Simulation summary

- alpha-aluminum oxide, iridium incorporated on the aluminum sublattice (IrAl), charge -1, spin 1/2, about C1 symmetry, nucleus: O with 4 Al at 1.80 to 2.02 Å, 4.3 Å from the atom with the most spin: r2SCAN on HSE06 geometries (remark: the sign means little, as η is near 1) quadrupole coupling eQVzz/h of ¹⁷O -2.11 MHz
- HZO (HfZrO4) in Pc, monoclinic, strontium–magnesium defect pair (SrHf–MgHf), polar orthorhombic phase, Hf and Zr in alternate (001) planes, charge -1, spin 1/2, about C1 symmetry, nucleus: O with 1 O at 1.33 Å, 1 Mg at 2.04 Å, 1 Sr at 2.42 Å and 1 Zr at 2.50 Å, 1.33 Å from the atom with the most spin: PBEsol on HSE06 geometries (remark: this charge is never the stable one; the sign means little, as η is near 1) quadrupole coupling eQVzz/h of ¹⁷O -14.4 MHz